{"formula": "Mo(110)/a-Al2O3/Mo(110) MIM structure with 6.2 added oxygen atoms per nm²", "case": "O atom (bonded to 2 Al at 1.70 to 1.72 Å with an angle of 142°; 3.1 Å from the defect's centre; 2.7 Å into the amorphous Al2O3 from the electrode's outer plane) at Si on Mo's site (0.3 Å into the electrode from the electrode's outer plane) in a stack", "xc": "PBEsol ΔSCF on r2SCAN geometries", "remark": "atoms' shifts narrowly missed their lab check; one small model of the interface; the stack has a lower, rebuilt form; the oxide's binding energies are probably too high", "O 1s CEBE (zero at E_F, scale calibrated to one measured line) [eV]": 530.34}
{"formula": "fluorinated bixbyite In2O3(111) with a bridging fluorine density of 3.4 × 10¹⁴ cm⁻²", "case": "O atom (in C5H7O2; bonded to C, and to In of the surface; one of 2 alike) of reacted acetylacetone (enol) (split into C5H7O2 (on In) and H (on O)), coverage 0.56 per nm²", "xc": "PBEsol ΔSCF on r2SCAN+rVV10 geometries", "remark": "its lab check passed, but had no case like this; other products may be lower", "O 1s core-level binding energy (CLBE, from the surface's pre-adsorption vacuum level, aligned to one measured peak) [eV]": 536.91, "binding energy offset of the oxygen 1s photoemission peak from the substrate's own peak [eV]": 1.33}
{"formula": "a-Al2O3 with OH coverage of 7.2 nm⁻²", "case": "O atom (bonded to C and Si; accepting an H bond from N, accepting an H bond from O) of intact adsorbed (3-aminopropyl)triethoxysilane, coverage 0.45 per nm²", "xc": "PBEsol ΔSCF on r2SCAN+rVV10 geometries", "remark": "its lab check passed, but had no case like this; one small patch, and a learned potential made the glass; the surface is metastable, as it has a lower form", "O 1s core-level binding energy (CLBE, from the surface's pre-adsorption vacuum level, aligned to one measured peak) [eV]": 537.74, "binding energy offset of the oxygen 1s photoemission peak from the substrate's own peak [eV]": 1.70}
{"formula": "HfO2(-111) (monoclinic, hydroxylated, 2.3 terminal OH nm⁻² + 2.3 bridging OH nm⁻²)", "case": "surface O atom (bonded to Hf, and to Si of the adsorbate; accepting an H bond from O; level with the adsorbate-free surface's top heavy atom) beside the adsorbed product of the step O-SiH2(NEt2)* + H2O → O-SiH2(OH)* + HNEt2 (earlier: SiH2(NEt2)2 binds at O-H and loses NEt2 as HNEt2), coverage 0.76 per nm²", "xc": "r2SCAN ΔSCF on r2SCAN+rVV10 geometries", "remark": "its lab check passed, but had no case like this; the product may have lower forms", "O 1s core-level binding energy (CLBE, from the surface's pre-adsorption vacuum level, aligned to one measured peak) [eV]": 535.30, "binding energy offset of the oxygen 1s photoemission peak from the substrate's own peak [eV]": 0.10, "O 1s core-level shift excluding final-state screening, relative to the same line of the substrate [eV]": -0.55, "O 1s core-level shift from the substrate line (final-state part only) [eV]": 0.65}
{"formula": "α-cristobalite SiO2(101) with 4.9 single silanols per nm²", "case": "O atom (in C3H9O4Si; bonded to 2 O) of the adsorbed product of the step O-SiHMe(OEt)* + O3 → O-SiH(OEt)(OOOMe)* (earlier: SiHMe(OEt)2 binds at O-H and loses OEt as EtOH), coverage 0.61 per nm²", "xc": "HSE06 ΔSCF on r2SCAN+rVV10 geometries", "remark": "its lab check passed, but had no case like this; the product may have lower forms; less sure, as electrons probably drifted into a level that the hole pulls down", "O 1s core-level binding energy (CLBE, from the surface's pre-adsorption vacuum level, aligned to one measured peak) [eV]": 540.72, "binding energy offset of the oxygen 1s photoemission peak from the substrate's own peak [eV]": 2.77}
{"formula": "adsorbate-free Ru(0001)", "case": "O atom (bonded to C and Hf, and to Ru of the surface) of intact adsorbed Hf(MeCp)2Me(OMe), coverage 0.63 per nm²", "xc": "RPBE ΔSCF on r2SCAN+rVV10 geometries", "remark": "its lab check passed, but had no case like this; partly dissociated, with a bond stretched by over 18%; at best metastable, as a reacted form is lower", "binding energy of the O 1s photoemission line (zero at the Fermi level, calibrated using one measured line) [eV]": 531.71}
{"formula": "monoclinic HfO2(010) slab contacted on both sides by TiN(001)", "case": "O atom (bonded to 1 Si at 1.68 Å, 2 Hf at 2.18 to 2.26 Å and 1 Ti at 2.34 Å; bonded to the added Si; 2.3 Å into the monoclinic HfO2(010) from the electrode's outer plane) at Si on Hf's site (3.1 Å into the monoclinic HfO2(010) from the electrode's outer plane) in a stack", "xc": "r2SCAN ΔSCF", "remark": "atoms' shifts narrowly missed their lab check; one small model of the interface; the stack has a lower, rebuilt form; includes a wider rearrangement of the stack; the oxide's binding energies are probably too high", "O 1s CEBE (zero at E_F, scale calibrated to one measured line) [eV]": 532.80}
{"formula": "(0001)-oriented wurtzite-phase ZnO, surface-hydroxylated to 5.6 bridging OH groups/nm²", "case": "surface O atom (bonded to H and Zn, and to In of the adsorbate; 0.4 Å above the adsorbate-free surface's top heavy atom) beside the adsorbed product of the step O-H* + O-InMe2* → (O)2InMe* + CH4 (earlier: InMe3 binds at O-H and loses Me as CH4), coverage 0.92 per nm²", "xc": "PBEsol ΔSCF on r2SCAN+rVV10 geometries", "remark": "its lab check passed, but had no case like this; the slab has an unscreened polarization field; the slab's own field lowers the top's lines by roughly 0.2 eV against the substrate's; the product may have lower forms", "O 1s core-level binding energy (CLBE, from the surface's pre-adsorption vacuum level, aligned to one measured peak) [eV]": 534.61, "binding energy offset of the oxygen 1s photoemission peak from the substrate's own peak [eV]": 1.09}
{"formula": "bare monoclinic ZrO2(001)", "case": "surface O atom (bonded to H and 2 Zr; 0.1 Å below the adsorbate-free surface's top heavy atom) beside reacted MeOH (split into CH3O (on Zr) and H (on O)), coverage 0.93 per nm²", "xc": "r2SCAN ΔSCF on r2SCAN+rVV10 geometries", "remark": "its lab check passed, but had no case like this; the surface is metastable, as it has a lower form; other products may be lower", "O 1s core-level binding energy (CLBE, from the surface's pre-adsorption vacuum level, aligned to one measured peak) [eV]": 537.00, "binding energy offset of the oxygen 1s photoemission peak from the substrate's own peak [eV]": 1.32, "O 1s core-level shift excluding final-state screening, relative to the same line of the substrate [eV]": 0.29, "O 1s core-level shift from the substrate line (final-state part only) [eV]": 1.03}
{"formula": "metal-insulator-metal stack (amorphous Al2O3, TiN(001) electrodes, O excess of 5.2 atoms/nm²)", "case": "added O atom (bonded to 6 Ti at 2.17 to 2.21 Å; 4.3 Å into the electrode from the electrode's outer plane) at O on N's site (4.3 Å into the electrode from the electrode's outer plane) in a stack", "xc": "PBEsol ΔSCF on r2SCAN geometries", "remark": "atoms' shifts narrowly missed their lab check; one small model of the interface; the stack has a lower, rebuilt form", "O 1s CEBE (zero at E_F, scale calibrated to one measured line) [eV]": 531.57}
{"formula": "amorphous Al2O3 between W(110) electrodes with 6.2 more O per nm²", "case": "O atom (bonded to 4 Al at 1.83 to 2.09 Å; 4.0 Å from the defect's centre; 3.8 Å into the amorphous Al2O3 from the electrode's outer plane) at an O vacancy (3.8 Å into the amorphous Al2O3 from the electrode's outer plane) in a stack", "xc": "r2SCAN ΔSCF", "remark": "atoms' shifts narrowly missed their lab check; one small model of the interface; the stack has a lower, rebuilt form; includes a wider rearrangement of the stack; a lower structure may be missing; the oxide's binding energies are probably too high", "O 1s CEBE (zero at E_F, scale calibrated to one measured line) [eV]": 532.62}
{"formula": "a-Ta2O5 with OH coverage of 4.7 nm⁻²", "case": "surface O atom (bonded to H and Ta, and to Ti of the adsorbate; 2.1 Å below the adsorbate-free surface's top heavy atom) beside the adsorbed product of the step O-H* + O-Ti(NMe2)3* → (O)2Ti(NMe2)2* + HNMe2 (earlier: Ti(NMe2)4 binds at O-H and loses NMe2 as HNMe2), coverage 0.79 per nm²", "xc": "HSE06 ΔSCF on r2SCAN+rVV10 geometries", "remark": "its lab check passed, but had no case like this; one small patch, and a learned potential made the glass; the surface is metastable, as it has a lower form; the product may have lower forms", "O 1s core-level binding energy (CLBE, from the surface's pre-adsorption vacuum level, aligned to one measured peak) [eV]": 536.41, "binding energy offset of the oxygen 1s photoemission peak from the substrate's own peak [eV]": 1.10}
{"formula": "bare β-Si3N4(10-10)", "case": "O atom (bonded to 2 O) of intact adsorbed O3, coverage 0.76 per nm²", "xc": "HSE06 ΔSCF on r2SCAN+rVV10 geometries", "remark": "its lab check passed, but had no case like this; a bond of the surface opens; less sure, as electrons probably drifted into a level that the hole pulls down", "O 1s core-level binding energy (CLBE, from the surface's pre-adsorption vacuum level, aligned to one measured peak) [eV]": 540.52}
{"formula": "amorphous InGaZnO4 with 6.9 OH per nm²", "case": "surface O atom (bonded to H and In, and to Al of the adsorbate; 0.7 Å above the adsorbate-free surface's top heavy atom) beside the adsorbed product of the step O-H* + O-AlMeCl* → (O)2AlCl* + CH4 (earlier: AlMe2Cl monomer binds at O-H and loses Me as CH4), coverage 0.86 per nm²", "xc": "PBEsol ΔSCF on r2SCAN+rVV10 geometries", "remark": "its lab check passed, but had no case like this; one small patch, and a learned potential made the glass; the surface is metastable, as it has a lower form; the product may have lower forms", "O 1s core-level binding energy (CLBE, from the surface's pre-adsorption vacuum level, aligned to one measured peak) [eV]": 536.73, "binding energy offset of the oxygen 1s photoemission peak from the substrate's own peak [eV]": 2.08}
{"formula": "AlN(0001), with OH on three in four of the top Al atoms and H2O on the rest", "case": "O atom (bonded to Mo; accepting 2 H bonds from O; one of 2 alike) of intact adsorbed MoO2Cl2, coverage 1.00 per nm²", "xc": "r2SCAN ΔSCF on r2SCAN+rVV10 geometries", "remark": "its lab check passed, but had no case like this; the slab has an unscreened polarization field; the surface is metastable, as it has a lower form; the slab's own field lowers the top's lines by roughly 0.55 eV against the substrate's; less sure, as electrons probably drifted into a level that the hole pulls down", "O 1s core-level binding energy (CLBE, from the surface's pre-adsorption vacuum level, aligned to one measured peak) [eV]": 536.33}
{"formula": "Si0.5Ge0.5(100), with OH on each dimer's Si and H on its Ge, on alternate sides of the row", "case": "surface O atom (bonded to H and Si, and to Hf of the adsorbate; donating an H bond to O; 0.2 Å above the adsorbate-free surface's top heavy atom) beside intact adsorbed Hf(NMe2)4, coverage 0.82 per nm²", "xc": "HSE06 ΔSCF on r2SCAN+rVV10 geometries", "remark": "its lab check passed, but had no case like this; one random arrangement of the alloy; at best metastable, as a reacted form is lower", "O 1s core-level binding energy (CLBE, from the surface's pre-adsorption vacuum level, aligned to one measured peak) [eV]": 536.33}
{"formula": "adsorbate-free Ir(111)", "case": "O atom (bonded to 3 Ir of the surface) of the adsorbed product of the step RuO4 → RuO3* + O*, coverage 0.98 per nm²", "xc": "RPBE ΔSCF on r2SCAN+rVV10 geometries", "remark": "its lab check passed, but had no case like this; the product may have lower forms", "binding energy of the O 1s photoemission line (zero at the Fermi level, calibrated using one measured line) [eV]": 530.23}
{"formula": "clean rutile TiO2(110)", "case": "surface O atom (bonded to H and 2 Ti; level with the adsorbate-free surface's top heavy atom) beside reacted HCOOH (split into CHO2 (on Ti) and H (on O)), coverage 0.87 per nm²", "xc": "HSE06 ΔSCF on r2SCAN+rVV10 geometries", "remark": "other products may be lower", "O 1s core-level binding energy (CLBE, from the surface's pre-adsorption vacuum level, aligned to one measured peak) [eV]": 537.41, "binding energy offset of the oxygen 1s photoemission peak from the substrate's own peak [eV]": 1.27}
{"formula": "TiN(111)/o-Hf0.5Zr0.5O2/TiN(111) capacitor with 5.6 excess O atoms/nm²", "case": "O atom (bonded to 3 Ti at 2.18 to 2.19 Å and 2 Zr at 2.27 to 2.36 Å; 2.9 Å from the defect's centre; 1.3 Å outside the electrode's outer plane that the polarization points away from) at H on O's site (1.2 Å outside the electrode's outer plane that the polarization points away from) in a stack", "xc": "LAK ΔSCF on r2SCAN geometries", "remark": "atoms' shifts narrowly missed their lab check; one small model of the interface; the oxide has a head-to-head domain wall; the oxide's binding energies are probably too high", "O 1s CEBE (zero at E_F, scale calibrated to one measured line) [eV]": 531.40}
{"formula": "OH-terminated β-Ga2O3(010) with 5.8 terminal and 5.8 bridging hydroxyls per nm²", "case": "surface O atom (bonded to H and Ga, and to Al of the adsorbate; 0.1 Å below the adsorbate-free surface's top heavy atom; one of 2 alike) beside the adsorbed product of the step O-H* + AlMe3 → O-AlMe2* + CH4, coverage 0.73 per nm²", "xc": "PBEsol ΔSCF on r2SCAN+rVV10 geometries", "remark": "its lab check passed, but had no case like this; the product may have lower forms", "O 1s core-level binding energy (CLBE, from the surface's pre-adsorption vacuum level, aligned to one measured peak) [eV]": 536.73, "binding energy offset of the oxygen 1s photoemission peak from the substrate's own peak [eV]": 0.96}
{"formula": "clean (100) surface of MgO", "case": "surface O atom (bonded to 5 Mg, and to W of the adsorbate; 0.3 Å above the adsorbate-free surface's top heavy atom) beside the adsorbed product of the step WF6 → WF5* + F*, coverage 0.71 per nm²", "xc": "PBEsol ΔSCF on r2SCAN+rVV10 geometries", "remark": "its lab check passed, but had no case like this; the product may have lower forms", "O 1s core-level binding energy (CLBE, from the surface's pre-adsorption vacuum level, aligned to one measured peak) [eV]": 534.47, "binding energy offset of the oxygen 1s photoemission peak from the substrate's own peak [eV]": 0.43}
{"formula": "clean (110) surface of In0.5Ga0.5As", "case": "O atom (in O2; bonded to O, and to As of the surface) of reacted O3 (split into O2 (on As and Ga) and O (on As and Ga)), coverage 0.69 per nm²", "xc": "PBEsol ΔSCF on r2SCAN+rVV10 geometries", "remark": "its lab check passed, but had no case like this; the alloy is an ordered stand-in; other products may be lower; less sure, as electrons probably drifted into a level that the hole pulls down", "O 1s core-level binding energy (CLBE, from the surface's pre-adsorption vacuum level, aligned to one measured peak) [eV]": 536.58}
{"formula": "clean (110) surface of InP", "case": "O atom (bonded to Ru, and to P of the surface; one of 2 alike) of intact adsorbed RuO4, coverage 0.68 per nm²", "xc": "HSE06 ΔSCF on r2SCAN+rVV10 geometries", "remark": "its lab check passed, but had no case like this; partly dissociated, with a bond stretched by over 18%; at best metastable, as a reacted form is lower", "O 1s core-level binding energy (CLBE, from the surface's pre-adsorption vacuum level, aligned to one measured peak) [eV]": 534.93}
{"formula": "hydroxylated rutile SnO2(110), with 4.7 terminal OH and 4.7 bridging OH per nm²", "case": "surface O atom (bonded to 2 Sn; accepting an H bond from N, accepting an H bond from O; 0.7 Å below the adsorbate-free surface's top heavy atom) beside the adsorbed product of the step (O)2Sn(NMe2)2* + H2O → (O)2Sn(NMe2)(OH)* + HNMe2 (earlier: Sn(NMe2)4 binds at O-H and loses NMe2 as HNMe2, then the grafted group loses NMe2 as HNMe2 to another O-H), coverage 0.78 per nm²", "xc": "r2SCAN ΔSCF on r2SCAN+rVV10 geometries", "remark": "its lab check passed, but had no case like this; one NMe2 had taken a further hydrogen beforehand, which the equation doesn't show; the product may have lower forms", "O 1s core-level binding energy (CLBE, from the surface's pre-adsorption vacuum level, aligned to one measured peak) [eV]": 535.47, "binding energy offset of the oxygen 1s photoemission peak from the substrate's own peak [eV]": -0.54, "O 1s core-level shift excluding final-state screening, relative to the same line of the substrate [eV]": -0.60, "O 1s core-level shift from the substrate line (final-state part only) [eV]": 0.06}
{"formula": "La2O3(0001) (hexagonal, hydroxylated, 10.0 OH/nm²)", "case": "surface O atom (bonded to 2 H and 2 La; donating 2 H bonds to O; 0.2 Å above the adsorbate-free surface's top heavy atom) beside reacted SiH2I2 (split into H2ISi (on O) and I (on La)), coverage 0.83 per nm²", "xc": "PBEsol ΔSCF on r2SCAN+rVV10 geometries", "remark": "its lab check passed, but had no case like this; one of several forms of this termination; the surface is metastable, as it has a lower form; other products may be lower; a little less sure, as it converged slowly", "O 1s core-level binding energy (CLBE, from the surface's pre-adsorption vacuum level, aligned to one measured peak) [eV]": 536.04}
{"formula": "adsorbate-free Pt(111)", "case": "O atom (bonded to Ru, and to Pt of the surface; one of 3 alike) of intact adsorbed RuO4, coverage 0.94 per nm²", "xc": "PBEsol ΔSCF on r2SCAN+rVV10 geometries", "remark": "its lab check passed, but had no case like this", "binding energy of the O 1s photoemission line (zero at the Fermi level, calibrated using one measured line) [eV]": 530.00}
{"formula": "monoclinic HfO2(001) slab confined between the (001) faces of two TaN electrodes", "case": "O atom (bonded to 2 Hf at 1.90 to 1.95 Å with an angle of 140°; 2.5 Å from the defect's centre; 2.7 Å into the monoclinic HfO2(001) from the electrode's outer plane) at an O vacancy (1.9 Å into the monoclinic HfO2(001) from the electrode's outer plane) in a stack", "xc": "r2SCAN ΔSCF", "remark": "atoms' shifts narrowly missed their lab check; one small model of the interface; the stack has a lower, rebuilt form; atoms move off their sites; the oxide's binding energies are probably too high", "O 1s CEBE (zero at E_F, scale calibrated to one measured line) [eV]": 530.57}
{"formula": "Si(100)-(2×1), with one Cl on each dimer atom", "case": "O atom (in C13H17HfO; bonded to C and Hf) of reacted Hf(MeCp)2Me(OMe) (split into C13H17ClHfO (with Cl from the slab, with no bond to the surface) and CH3 (on Si)), coverage 0.42 per nm²", "xc": "r2SCAN ΔSCF on r2SCAN+rVV10 geometries", "remark": "its lab check passed, but had no case like this; other products may be lower", "O 1s core-level binding energy (CLBE, from the surface's pre-adsorption vacuum level, aligned to one measured peak) [eV]": 536.01}
{"formula": "clean (111) surface of Cu2O", "case": "surface O atom (bonded to Cu, and to C and Al of the adsorbate; 1.2 Å above the adsorbate-free surface's top heavy atom) beside reacted AlMe3 (split into CH3Al (on O), CH3 (on O) and CH3CuO (with CuO from the slab, with no bond to the surface)), coverage 0.81 per nm²", "xc": "PBEsol ΔSCF on r2SCAN+rVV10 geometries", "remark": "its lab check passed, but had no case like this; another termination may be more stable; the surface is metastable, as it has a lower form; includes a rearrangement of the slab; other products may be lower", "O 1s core-level binding energy (CLBE, from the surface's pre-adsorption vacuum level, aligned to one measured peak) [eV]": 536.56, "binding energy offset of the oxygen 1s photoemission peak from the substrate's own peak [eV]": 0.56}
{"formula": "W(001)/orthorhombic Hf0.5Zr0.5O2/W(001) stack with 6.0 extra O atoms per nm²", "case": "O atom (bonded to 1 Si at 1.65 Å, 2 Hf at 2.35 to 2.54 Å and 1 Zr at 2.40 Å; bonded to the added Si; 4.1 Å into the orthorhombic Hf0.5Zr0.5O2 from the electrode's outer plane that the polarization points towards) at Si on Zr's site (3.5 Å into the orthorhombic Hf0.5Zr0.5O2 from the electrode's outer plane that the polarization points towards) in a stack", "xc": "PBEsol ΔSCF on r2SCAN geometries", "remark": "atoms' shifts narrowly missed their lab check; one small model of the interface; the stack has a lower, rebuilt form; atoms move off their sites; the oxide's binding energies are probably too high", "O 1s CEBE (zero at E_F, scale calibrated to one measured line) [eV]": 532.35}